Computed values

## elementary step MoO$_2$Br$_2$* → MoO$_2$Br* + Br* on H-covered Mo(110) with 10.7 preadsorbed H atoms per nm², surface cell area 1.12 nm²
RPBE//rev-vdW-DF2 results
remark: the layer rearranges into a higher form than its reference, and a lower one may exist
E$_{TS}$ − E(gas-phase reactant): -2.18 eV
transition-state destabilization relative to the clean surface, both energies referenced to the gas (positive = less stable): 0.88 eV